Computed values

Ta₄MoS₃Se₇ in Cm, sulfur-site nitrogen (site 1 of 3), 1 of 9 replaced by r²SCAN+D3(BJ) → DOS within ~0.4 eV of EF 0.473 states/eV per atom
antiperovskite MgCo₃C, magnesium-site lead, 1 of 8 replaced by HSE03 (remark: doubtful) → DOS within ~0.4 eV of EF 0.437 states/eV per atom, net magnetic moment of the simulation cell (spin only) 35.28 Bohr magnetons
NbVN₂ in P-6m2, nitrogen-site carbon (next to 6 V), 1 of 24 replaced by HSE06 → DOS within ~0.4 eV of EF 0.229 states/eV per atom
Ba₂CoAgN in P4/mmm by HSE06 → DOS within ~0.4 eV of EF 0.408 states/eV per atom
Ti₂C in I4₁/amd, titanium-site lead, 1 of 16 replaced by PBEsol → DOS within ~0.4 eV of EF 0.573 states/eV per atom
Fe₃Ir in Fm-3m, neutral iron monovacancy (next to 8 Fe), 32-atom simulation cell by r²SCAN+rVV10 → DOS within ~0.4 eV of EF 0.479 states/eV per atom, spin polarization near the Fermi level -29.39 %, net magnetic moment of the simulation cell (spin only) 74.15 Bohr magnetons, maximum local spin moment 3.166 Bohr magnetons
ScZrCoSi₂ in C2/m, neutral zirconium monovacancy, 30-atom simulation cell by HSE06 → DOS within ~0.4 eV of EF 0.355 states/eV per atom
Sr₂Ni₄Ga₃Sn in C222, gallium-site lithium (4-fold site), 1 of 9 replaced by optB88-vdW → DOS within ~0.4 eV of EF 0.608 states/eV per atom